DFT results

- HfO2 (Pca21), Al on Hf's site next to N on O's site, charge +3, at a 3-fold site of O, C1 symmetry: HSE06 at r²SCAN's lattice interatomic distance d_N–O from the defect N, averaged over 2 adjacent O atoms 1.331 Å, interatomic distance d_Al–O from the defect Al, averaged over 3 adjacent O atoms 1.824 Å
- rhombohedral perovskite LAO, Mg-N pair (MgAl–NO), charge +2, C1 symmetry: PBEsol at r²SCAN's lattice interatomic distance d_N–O from the defect N, averaged over 2 adjacent O atoms 1.476 Å
- rutile SnO2 (P42/mnm), In on Sn's site next to N on O's site, charge +4, C1 symmetry: HSE06 at r²SCAN's lattice interatomic distance d_N–O from the defect N, averaged over 2 adjacent O atoms 1.250 Å
- MgO (magnesia), N on the O site (NO), charge +4, Cs symmetry: HSE06 at r²SCAN's lattice interatomic distance d_N–O from the defect N, averaged over 2 adjacent O atoms 1.361 Å
- beta-Ga2O3 (C2/m), N on O's site next to Zn on Ga's site, charge +3, at a 4-fold site of Ga and a 3-fold site of O, C1 but nearly Cs symmetry: RPBE at r²SCAN's lattice interatomic distance d_N–O from the defect N, averaged over 2 adjacent O atoms 1.388 Å